YHf4N4 (#87) by DFT (r2SCAN) → shear modulus 137 GPa, Young's modulus 339 GPa
ordered Mg0.8Cd0.2S (#160) by r²SCAN+rVV10 → shear modulus 19 GPa, Young's modulus 53 GPa